Calculated properties

Within r2SCAN, V substituting for Ru in B2 RuAl (Pm-3m) (1 in 16) (remark: doubtful: the result may have an error that comes from the set-up or the analysis) is found to have an average distance from the impurity site to the 8 nearest atoms of 2.657 Å.